Compound & Symmetry & System & Theory & Remark & Result \\
\hline
Mo2 Pd1 V3 & No. 123 & niobium atom occupying a vanadium lattice site (next to 4 Mo, 4 Pd and 6 V), 1 in 12 & HSE & - & electronic DOS in a window of about ±0.4 eV centered on the Fermi energy 0.638 states/eV per atom \\
Mn3 Rh1 Te8 & No. 166 & - & HSE & - & electronic DOS in a window of about ±0.4 eV centered on the Fermi energy 0.333 states/eV per atom; spin polarisation in the vicinity of the Fermi level 44.62 %; maximum spin magnetic moment on a single atom 3.958 μB \\
Ge2 Ir1 & No. 12 & neutral iridium-on-germanium antisite defect (5-fold site), 36-atom cell & r²SCAN & - & electronic DOS in a window of about ±0.4 eV centered on the Fermi energy 0.393 states/eV per atom \\
In1 S1 Y3 & No. 63 & - & HISS & - & electronic DOS in a window of about ±0.4 eV centered on the Fermi energy 0.578 states/eV per atom \\
Ti2Cr2AlC3 & P63/mmc & - & BLYP & - & electronic DOS in a window of about ±0.4 eV centered on the Fermi energy 0.558 states/eV per atom; spin polarisation in the vicinity of the Fermi level 20.97 %; maximum spin magnetic moment on a single atom 0.972 μB \\
Al1 Au1 Ca1 & No. 157 & - & HSE & - & electronic DOS in a window of about ±0.4 eV centered on the Fermi energy 0.407 states/eV per atom \\
La3Rh2In3 & P-1 & - & GGA-PBEsol & - & electronic DOS in a window of about ±0.4 eV centered on the Fermi energy 0.582 states/eV per atom \\
Ti2Nb2CN3 & P4/mmm & neutral Nb-on-Ti antisite (next to 6 N), 32-atom cell & GGA-PBEsol & - & electronic DOS in a window of about ±0.4 eV centered on the Fermi energy 0.427 states/eV per atom \\
Ag3 Al5 & No. 99 & - & LDA & - & electronic DOS in a window of about ±0.4 eV centered on the Fermi energy 0.314 states/eV per atom \\
In2 Mn1 S2 Se2 & No. 8 & iron atom occupying a manganese lattice site, 1 in 4 & vdW-DF2 & - & electronic DOS in a window of about ±0.4 eV centered on the Fermi energy 0.277 states/eV per atom; spin polarisation in the vicinity of the Fermi level 34.37 %; net spin magnetisation per cell 0.698 μB; maximum spin magnetic moment on a single atom 3.869 μB \\
Co2 Yb1 & No. 227 & aluminum atom occupying a cobalt lattice site, 1 in 16 & r²SCAN & 4f moments left out & electronic DOS in a window of about ±0.4 eV centered on the Fermi energy 0.758 states/eV per atom; spin polarisation in the vicinity of the Fermi level -69.14 %; net spin magnetisation per cell 18.89 μB; maximum spin magnetic moment on a single atom 1.593 μB \\
Mo1 Si2 Zr2 & No. 127 & neutral silicon vacancy defect, 30-atom cell & r²SCAN & - & electronic DOS in a window of about ±0.4 eV centered on the Fermi energy 0.443 states/eV per atom \\